## ordered CuIn0.4Ga0.5Al0.1S2 in I-4
HSE06 results
calculated energy band gap: 1.82 eV

## Al2O2(CO3) in Pca2_1
HSE06+D3 results
magnetic moment: 0.00 μB per atom